First-principles data

Compound  System  Theory  Remark  Result
In₂O₃ (amorphous)  O atom (bonded to 4 In at 2.13 to 2.30 Å), defect-free, quenched sample 6  r²SCAN with semicore states  such values missed their lab check; a learned potential made the glass  ¹⁷O quadrupolar coupling constant C_Q 2.69 MHz
amorphous GaZnO_x (Ga/Zn = 1/1)  O atom (bonded to 1 Ga and 3 Zn at 1.89 to 2.08 Å), defect-free, quenched sample 4  r²SCAN with semicore states  such values missed their lab check; a learned potential made the glass  ¹⁷O quadrupolar coupling constant C_Q -2.78 MHz
amorphous InZnO_x (In/Zn = 2/1)  O atom (bonded to 2 In and 2 Zn at 2.03 to 2.16 Å), defect-free, quenched sample 7  r²SCAN with semicore states  such values missed their lab check; a learned potential made the glass  ¹⁷O quadrupolar coupling constant C_Q -2.89 MHz
amorphous phase of In-Ga-Zn-O with 1:1:2 cation stoichiometry  O atom (bonded to 1 Ga and 2 Zn at 1.80 to 1.99 Å), defect-free, quenched sample 8  r²SCAN with semicore states  such values missed their lab check; a learned potential made the glass  ¹⁷O quadrupolar coupling constant C_Q -3.72 MHz
amorphous phase of In-Ga-Zn-O with 2:1:3 cation stoichiometry  O atom (bonded to 1 In and 3 Zn; 3.37 Å from the defect) at an O vacancy (charge +2; the missing O was bonded to 1 In, 1 Ga and 2 Zn; nearest metals Zn at 2.1 Å, Zn at 2.3 Å, In at 2.4 Å, Ga at 2.4 Å and Zn at 3.3 Å)  HSE06 on r²SCAN geometries  such values missed their lab check; a learned potential made the glass  ¹⁷O quadrupolar coupling constant C_Q 2.65 MHz
amorphous In-Ga-Zn oxide (In:Ga:Zn = 3:1:1)  O atom (bonded to 2 In and 1 Zn; 3.60 Å from the defect) at an O vacancy holding one H (charge -1; as H on metal; the missing O was bonded to 2 In, 1 Ga and 1 Zn; nearest metals Zn at 2.0 Å, Ga at 2.1 Å, In at 2.3 Å, In at 2.5 Å and In at 3.2 Å)  r²SCAN  such values missed their lab check; a learned potential made the glass; it may ionize in a larger cell; metals trap two of the electrons, and in HSE06 such forms are almost never as stable as charge +1; the sign means little, as η is near 1  ¹⁷O quadrupolar coupling constant C_Q 2.52 MHz; EFG asymmetry parameter η 0.94
amorphous In-Zn oxide (In:Zn = 5:1)  O atom (neighbours In at 2.08 Å (which has 5 O), In at 2.09 Å (5 O), Zn at 2.18 Å (5 O), In at 2.38 Å (5 O); 1.88 Å from the defect) at an O vacancy (charge +2; the missing O was bonded to 2 In and 1 Zn; nearest metals Zn at 2.3 Å, In at 2.3 Å, In at 2.5 Å, Zn at 3.0 Å and Zn at 3.1 Å)  HSE06 on r²SCAN geometries  such values missed their lab check; a learned potential made the glass; the sign means little, as η is near 1  ¹⁷O quadrupolar coupling constant C_Q -3.73 MHz; EFG asymmetry parameter η 0.90
amorphous GaZnO_x (Ga/Zn = 2/1)  O atom (bonded to 2 Ga and 1 Zn; 3.42 Å from the defect) at an O vacancy (charge 0; the missing O was bonded to 2 Ga and 1 Zn; nearest metals Ga at 1.5 Å, Ga at 1.7 Å, Zn at 2.6 Å, Zn at 3.2 Å and Ga at 3.6 Å)  HSE06 on r²SCAN geometries  such values missed their lab check; a learned potential made the glass  ¹⁷O quadrupolar coupling constant C_Q 5.49 MHz
amorphous InZnO_x (In/Zn = 1/3)  O atom (bonded to 2 In and 2 Zn; 3.13 Å from the defect) (the higher in coupling of 2 such) at an O vacancy holding one H (charge +1; as H on metal; the missing O was bonded to 1 In and 3 Zn; nearest metals Zn at 1.8 Å, Zn at 2.0 Å, In at 2.4 Å, Zn at 2.5 Å and Zn at 3.0 Å)  r²SCAN  such values missed their lab check; a learned potential made the glass  ¹⁷O quadrupolar coupling constant C_Q 1.50 MHz; EFG asymmetry parameter η 0.53
amorphous In-Ga oxide (In:Ga = 2:1)  O atom (bonded to 3 In and 1 Ga; 2.60 Å from the defect) at an O vacancy holding two H (charge +2; as one H on metal and a hydroxyl; the missing O was bonded to 2 In and 2 Ga; nearest metals Ga at 1.9 Å, In at 2.2 Å, In at 2.3 Å, Ga at 3.3 Å and Ga at 3.5 Å)  LAK on r²SCAN geometries  such values missed their lab check; a learned potential made the glass  ¹⁷O quadrupolar coupling constant C_Q -2.63 MHz
amorphous Ga-Zn oxide (Ga:Zn = 5:1)  O atom (bonded to 3 Ga and 1 Zn; to 2 Ga and 1 Zn without the defect; 2.65 Å from the defect) at an O vacancy (charge 0; the missing O was bonded to 3 Ga; nearest metals Ga at 1.3 Å, Ga at 1.4 Å, Ga at 3.0 Å, Ga at 3.2 Å and Ga at 3.5 Å)  HSE06 on r²SCAN geometries  such values missed their lab check; a learned potential made the glass; includes a lasting rearrangement of the glass  ¹⁷O quadrupolar coupling constant C_Q 2.08 MHz
amorphous In-Ga oxide (In:Ga = 3:1)  O atom (bonded to 2 In and 1 Ga; 2.98 Å from the defect) at an O vacancy holding one H (charge +1; as H on metal; the missing O was bonded to 3 In and 1 Ga; nearest metals In at 2.1 Å, In at 2.1 Å, Ga at 2.4 Å, In at 2.6 Å and In at 3.6 Å)  LAK on r²SCAN geometries  such values missed their lab check; a learned potential made the glass  ¹⁷O quadrupolar coupling constant C_Q 5.46 MHz
amorphous In-Ga oxide (In:Ga = 1:2)  O atom (bonded to 3 Ga; 2.71 Å from the defect) at an O vacancy with two H 3.5 and 4.1 Å away (charge 0; as two H on metals; the missing O was bonded to 1 In and 2 Ga; the metals nearest to the vacant site are Ga at 2.0 Å, In at 2.0 Å, Ga at 2.3 Å, In at 3.0 Å and In at 3.5 Å)  r²SCAN  such values missed their lab check; a learned potential made the glass  ¹⁷O quadrupolar coupling constant C_Q 4.87 MHz; EFG asymmetry parameter η 0.38
amorphous In-Ga oxide (In:Ga = 1:5)  O atom (bonded to 2 In and 2 Ga; 2.83 Å from the defect) at an O vacancy (charge 0; the missing O was bonded to 1 In and 2 Ga; nearest metals In at 1.4 Å, Ga at 1.5 Å, Ga at 2.5 Å, In at 3.4 Å and Ga at 3.6 Å)  LAK on r²SCAN geometries  such values missed their lab check; a learned potential made the glass  ¹⁷O quadrupolar coupling constant C_Q 2.27 MHz
amorphous InGaO_x (In/Ga = 1/1)  O atom (bonded to 3 In and 1 Ga; 3.29 Å from the defect) at interstitial H (charge -1; as H on metal; nearest metals Ga at 1.7 Å, Ga at 2.0 Å, In at 3.1 Å, In at 3.1 Å and In at 3.3 Å)  LAK on r²SCAN geometries  such values missed their lab check; a learned potential made the glass; usually not the lowest form at this charge  ¹⁷O quadrupolar coupling constant C_Q 1.47 MHz
amorphous GaZnO_x (Ga/Zn = 1/5)  O atom (bonded to 1 Ga and 3 Zn; to 1 Ga and 2 Zn without the defect; 3.61 Å from the defect) at interstitial H (charge -1; as a hydroxyl; nearest metals Zn at 2.4 Å, Zn at 2.5 Å, Zn at 2.5 Å, Zn at 2.6 Å and Ga at 2.8 Å)  LAK on r²SCAN geometries  such values missed their lab check; a learned potential made the glass; metals trap two of the electrons, and in HSE06 such forms are almost never as stable as charge +1; includes a lasting rearrangement of the glass; the sign means little, as η is near 1  ¹⁷O quadrupolar coupling constant C_Q 2.76 MHz
amorphous phase of In-Ga-Zn-O with 5:1:6 cation stoichiometry  O atom (bonded to 1 In, 1 Ga and 2 Zn at 1.86 to 2.18 Å), defect-free, quenched sample 5  LAK on r²SCAN geometries  such values missed their lab check; a learned potential made the glass  ¹⁷O quadrupolar coupling constant C_Q 3.04 MHz
amorphous phase of In-Ga-Zn-O with 1:2:1 cation stoichiometry  O atom (bonded to 2 In and 2 Ga; 3.06 Å from the defect) at interstitial H (charge +1; as a hydroxyl; nearest metals Ga at 2.5 Å, Ga at 2.5 Å, Zn at 2.9 Å, In at 3.0 Å and In at 4.0 Å)  r²SCAN  such values missed their lab check; a learned potential made the glass; includes a lasting rearrangement of the glass  ¹⁷O quadrupolar coupling constant C_Q -2.86 MHz; EFG asymmetry parameter η 0.63
Ga₂O₃ (amorphous)  O atom (bonded to 3 Ga; 2.82 Å from the defect) at an O vacancy (charge +2; the missing O was bonded to 4 Ga; nearest metals Ga at 2.1 Å, Ga at 2.2 Å, Ga at 2.3 Å, Ga at 2.5 Å and Ga at 3.4 Å)  HSE06 on r²SCAN geometries  such values missed their lab check; a learned potential made the glass  ¹⁷O quadrupolar coupling constant C_Q 5.71 MHz
amorphous phase of In-Ga-Zn-O with 1:3:6 cation stoichiometry  O atom (bonded to 1 Ga and 3 Zn; 2.83 Å from the defect) at interstitial H (charge +1; as a hydroxyl; nearest metals Zn at 2.2 Å, Zn at 2.4 Å, Ga at 2.4 Å, In at 2.7 Å and Zn at 2.8 Å)  LAK on r²SCAN geometries  such values missed their lab check; a learned potential made the glass  ¹⁷O quadrupolar coupling constant C_Q -2.62 MHz
amorphous phase of In-Ga-Zn-O with 3:2:1 cation stoichiometry  O atom (bonded to 2 In and 2 Ga; 3.13 Å from the defect) at an O vacancy holding one H (charge +1; as H on metal; the missing O was bonded to 1 In, 1 Ga and 1 Zn; nearest metals Ga at 1.8 Å, In at 2.1 Å, Zn at 2.3 Å, Ga at 3.1 Å and In at 3.7 Å)  LAK on r²SCAN geometries  such values missed their lab check; a learned potential made the glass  ¹⁷O quadrupolar coupling constant C_Q -2.89 MHz
amorphous In-Ga-Zn oxide (In:Ga:Zn = 1:4:1)  O atom (bonded to 1 In and 2 Ga; 2.91 Å from the defect) at an O vacancy (charge 0; the missing O was bonded to 1 In, 2 Ga and 1 Zn; nearest metals Ga at 1.5 Å, Zn at 1.8 Å, In at 2.3 Å, Ga at 2.8 Å and Zn at 3.1 Å)  LAK on r²SCAN geometries  such values missed their lab check; a learned potential made the glass; the sign means little, as η is near 1  ¹⁷O quadrupolar coupling constant C_Q -5.63 MHz
amorphous phase of In-Ga-Zn-O with 10:1:1 cation stoichiometry  O atom (bonded to 1 In and 2 Ga at 1.87 to 2.07 Å), defect-free, quenched sample 6  r²SCAN with semicore states  such values missed their lab check; a learned potential made the glass  ¹⁷O quadrupolar coupling constant C_Q 5.85 MHz
amorphous In-Zn oxide (In:Zn = 1:2)  O atom (bonded to 4 Zn; 3.10 Å from the defect) at an O vacancy with one H 3.9 Å away (charge -1; as H on metal; the missing O was bonded to 1 In and 3 Zn; the metals nearest to the vacant site are In at 1.7 Å, Zn at 1.8 Å, In at 2.4 Å, In at 2.5 Å and Zn at 3.2 Å)  HSE06 on r²SCAN geometries  such values missed their lab check; a learned potential made the glass; it may ionize in a larger cell; metals trap two of the electrons, and in HSE06 such forms are almost never as stable as charge +1; includes a lasting rearrangement of the glass  ¹⁷O quadrupolar coupling constant C_Q -3.42 MHz
amorphous InGaZnO4 (cooled at 270 K/ps)  O atom (bonded to 3 In and 1 Ga; 2.65 Å from the defect) at an O vacancy with one H 3.0 Å away (charge -1; as H on metal; the missing O was bonded to 1 In, 1 Ga and 1 Zn; the metals nearest to the vacant site are Zn at 1.6 Å, In at 2.0 Å, Ga at 2.5 Å, Zn at 3.1 Å and Zn at 3.5 Å)  LAK on r²SCAN geometries  such values missed their lab check; a learned potential made the glass; it may ionize in a larger cell; metals trap two of the electrons, and in HSE06 such forms are almost never as stable as charge +1; includes a lasting rearrangement of the glass  ¹⁷O quadrupolar coupling constant C_Q -2.83 MHz
amorphous phase of In-Ga-Zn-O with 2:3:1 cation stoichiometry  O atom (bonded to 3 In at 2.05 to 2.13 Å), defect-free, quenched sample 5  LAK on r²SCAN geometries  such values missed their lab check; a learned potential made the glass  ¹⁷O quadrupolar coupling constant C_Q 4.68 MHz
amorphous GaZnO_x (Ga/Zn = 1/2)  O atom (bonded to 1 Ga and 2 Zn; 3.09 Å from the defect) at an O vacancy (charge 0; the missing O was bonded to 1 Ga and 3 Zn; nearest metals Ga at 1.4 Å, Zn at 1.6 Å, Zn at 2.2 Å, Zn at 2.3 Å and Zn at 3.2 Å)  LAK on r²SCAN geometries  such values missed their lab check; a learned potential made the glass  ¹⁷O quadrupolar coupling constant C_Q 4.54 MHz
amorphous InZnO_x (In/Zn = 1/1)  O atom (bonded to 3 In; 3.46 Å from the defect) at an O vacancy holding two H (charge +2; as one H on metal and a hydroxyl; the missing O was bonded to 3 In and 1 Zn; nearest metals Zn at 1.8 Å, In at 2.2 Å, In at 2.3 Å, In at 2.8 Å and In at 3.0 Å)  r²SCAN  such values missed their lab check; a learned potential made the glass  ¹⁷O quadrupolar coupling constant C_Q 5.63 MHz; EFG asymmetry parameter η 0.48
amorphous In-Ga-Zn oxide (In:Ga:Zn = 3:1:2)  O atom (bonded to 4 In and 1 Zn; to 3 In and 1 Zn without the defect; 3.17 Å from the defect) at an O vacancy (charge +2; the missing O was bonded to 4 In; nearest metals In at 2.3 Å, In at 2.4 Å, In at 2.5 Å, In at 2.6 Å and Ga at 3.5 Å)  r²SCAN  such values missed their lab check; a learned potential made the glass  ¹⁷O quadrupolar coupling constant C_Q -1.89 MHz; EFG asymmetry parameter η 0.68
amorphous InZnO_x (In/Zn = 1/5)  O atom (bonded to 4 Zn at 1.97 to 2.15 Å), defect-free, quenched sample 3  r²SCAN with semicore states  such values missed their lab check; a learned potential made the glass  ¹⁷O quadrupolar coupling constant C_Q -3.10 MHz